The (110) facet of monoclinic CoGe (d_slab = 10.6 Å) was studied in BLYP (remark: doubtful: it includes the strain energy of another functional's geometry), where its surface energy σ equals 0.88 J m⁻². ordered Cs0.5K1.5PtC2 (P3m1) was studied in r2SCAN meta-GGA (remark: doubtful), where its mh* (harmonic average over directions) equals 0.487 m_e. Within DFT (PBE), the (100) surface of LaSbTe (P4/nmm) (6.5 Å film) is found to have a work function φ of 4.00 eV. The (001) facet of ε-NTi2 (P4_2/mnm) (d_slab = 4.5 Å) was studied in r2SCAN meta-GGA, where its density of states N(E) averaged over approximately EF ± 0.2 eV equals 0.964 states/eV per atom. Within MACE-MPA-0+D3(BJ) (machine-learned potential), a sheet of W2MoS3Se3 (Cm) (1 layer) is found to have a cleavage energy of 0.51 J m⁻². the Ni-Pt-Fe compound Ni2PtFe3 (C2/m) was studied in DFT (PBE), where its ΔHf equals -0.06 eV atom⁻¹. CoP3 (cobalt phosphide) (Im-3) was studied in DFT-LDA (remark: doubtful), where its density of states N(E) averaged over approximately EF ± 0.4 eV equals 0.052 states/eV per atom. Within r2SCAN meta-GGA, the neutral C self-interstitial (C_i) in C2MoSi (P3m1) (calculated in a cell of 32 atoms) is found to have a largest displacement of a host atom of 0.740 Å. Within DFT (PBEsol), the (0001) facet of InGaO3 (indium gallium oxide) (R-3) (d_slab = 4.7 Å) is found to have a surface energy σ of 1.28 J m⁻². Within DFT (PBE), the (100) facet of ordered Sc0.8In0.2N (I4/m) (d_slab = 7.2 Å) is found to have a nearest-neighbor distance averaged over all atoms of 2.119 Å, a film thickness t from the outermost nuclear positions of 6.933 Å and a shortest interatomic distance of 2.028 Å. MgScGaO4 (magnesium scandium gallium oxide) (R3m) was studied in DFT (PBEsol), where its conduction-band effective mass equals 0.42 m_e. Ti3Cr2N5 (C2/m) was studied in LAK (remark: doubtful: it includes the strain energy of another functional's geometry), where its ΔHf equals -1.34 eV atom⁻¹. Within r2SCAN meta-GGA, the (010) facet of SnSi2 (tin silicide) (Imm2) (hydrogen-terminated film, 6.1 Å thick) is found to have an IP of 4.96 eV. The (010) surface of Ni2GeSi (P21/m) (8.4 Å film) was studied in PW91 (remark: doubtful: it includes the strain energy of another functional's geometry), where its surface energy σ equals 1.59 J m⁻². Hf2Ti2NbC3N2 (Imm2) was studied in DFT (PBEsol), where its volume per atom equals 10.8 Å^3/atom. As substituting for Sn in SnGe7 (Pmm2) (1 in 4) was studied in DFT (PBE), where its lattice parameter along the a axis equals 4.143 Å, its lattice constant b equals 8.307 Å, its cell length c equals 5.877 Å, its average distance from the dopant site to its 4 nearest neighbors equals 2.559 Å and its atomic volume change ΔΩ/Ω0 equals -0.393 %.